Simulation summary

BCl₃/c-TaN(100), clean surface, distorted, molecular adsorbate, areal density 0.65 nm⁻² by r2SCAN+rVV10 (remark: distant slab atoms move, so it may depend on the cell's size; the thin slab distorts; the surface is metastable, as it has a lower form; a bond of the surface opens) => Bader charge on the adsorbate (net, positive for electron loss) 0.02 e, change in work function on adsorption (ΔΦ) 0.40 eV
O2 adsorbed on bare Cu(111), coverage 1.14 per nm², intact by r2SCAN+rVV10 => Bader charge on the adsorbate (net, positive for electron loss) -1.12 e, change in work function on adsorption (ΔΦ) 0.38 eV, absolute net spin population of the adsorbate from Hirshfeld analysis 0.00 Bohr magnetons
atomic O adsorbed on Ir(211) precovered with 3.7 O per nm², 1.09 nm² cell by rev-vdW-DF2 => Bader charge on the adsorbate (net) -0.75 e, ΔΦ_ads 0.10 eV, highest unscaled harmonic adsorbate frequency ω_max 505 cm^-1
SiMe3(NHSiMe3) adsorbed on a free monolayer of h-BN, molecular adsorbate, areal density 0.74 nm⁻² by r2SCAN+rVV10 => Bader charge on the adsorbate (net, positive for electron loss) 0.00 e, adsorbate-induced shift of the vacuum level -0.14 eV
H2 adsorbed on Rh(111) precovered with 9.9 CO per nm², 1.01 nm² cell by rev-vdW-DF2 => Bader charge on the adsorbate (net) 0.09 e, ΔΦ_ads -0.10 eV, highest unscaled harmonic adsorbate frequency ω_max 2974 cm^-1
Ni/Si-terminated NiSi(111) with adsorbed SiF₂N(CH₃)₂ by rev-vdW-DF2 => Bader charge on the adsorbate (net) -0.20 e, Δφ on adsorption at 1.16 nm² per adsorbate -0.44 eV, highest unscaled harmonic adsorbate frequency ω_max 3048 cm^-1
(3-aminopropyl)triethoxysilane adsorbed on bare W(110), molecular adsorbate, areal density 0.67 nm⁻² by r2SCAN+rVV10 => Bader charge on the adsorbate (net, positive for electron loss) -0.25 e, change in work function on adsorption (ΔΦ) -1.91 eV
H₂ on Mo(110) with 1.7 preadsorbed (CH₃)₃CN per nm², supercell area of 1.75 nm² by rev-vdW-DF2 => Bader charge on the adsorbate (net) -0.17 e, ΔΦ_ads -0.06 eV, highest unscaled harmonic adsorbate frequency ω_max 2488 cm^-1